Simulation summary

When monoclinic HfRu₂NiSi₄ [Pm, #6] (under uniaxial strain of -0.5% in the [001] direction) is calculated with r2SCAN, the calculated bandgap is 0.00 eV.